Simulation summary

Compound; System; Functional; Remark; Initial-state oxygen 1s core-electron binding energy minus its mean value in the film without defects [eV]; Change in the atom's initial-state O 1s binding energy on introducing the defect [eV]
low-density amorphous InGaZnO4 (5.53 g/cm³); "O atom (bonded to 2 Ga and 2 Zn; to 2 Ga and 1 Zn without the defect; 3.76 Å from the defect) at interstitial H (charge +1; as a hydroxyl; nearest metals In at 2.5 Å, Zn at 2.6 Å, Zn at 2.8 Å, Ga at 2.9 Å and Zn at 3.2 Å)"; r2SCAN; "not checked against measurements; a learned potential made the glass; without the cell's charged background, about 0.2 eV higher per unit of positive charge; with the core hole its sign may differ"; 0.21; 0.17